Na2Mn2CS (P4mm, #99)
functional: DFT-PBE
magnetic moment: 0.35 Bohr magnetons per atom

VPtTe4 (P2/m), -2% biaxial strain in the (001) plane
functional: DFT (LDA)
magnetic moment: 0.26 Bohr magnetons per atom

Hf2TiVO8 (Cm, #8), under uniaxial strain of -2.25% in the [001] direction
functional: mBJ
magnetic moment: 0.08 Bohr magnetons per atom

Ti4Co5Ni (P4/mmm, #123), under biaxial strain of +1% in the (110) plane
functional: DFT-r2SCAN
magnetic moment: 0.56 Bohr magnetons per atom

lithium niobate-type TiFeO3, fixed ScFeO3 cell
functional: DFT-PBEsol
remark: doubtful
magnetic moment: 0.80 Bohr magnetons per atom

RuNbO4 (Cmmm, #65), pressure: 5 GPa
functional: DFT-PBEsol
magnetic moment: 0.00 Bohr magnetons per atom

CoNiAl2 (P4/mmm, #123), shear strain of +3% between the [100] and [001] directions
functional: DFT-PBE
magnetic moment: 0.14 Bohr magnetons per atom

Mn3CuO4 (R-3m)
functional: PW91
magnetic moment: 1.66 Bohr magnetons per atom